DFT results

With HSE, we obtain for the neutral point defect V_Rb (11-fold site) in Rb₄CuSi₂O₇ in P-1 (28-atom supercell) (remark: doubtful) a computed max. energy gap near EF of 3.194 eV.
Calculations on the neutral point defect Snᵢ in CaLaInSn in F-43m (32-atom supercell) with GGA-PBEsol yield a density of electronic states g(E) within roughly 0.4 eV on either side of the Fermi level of 0.641 states/eV per atom.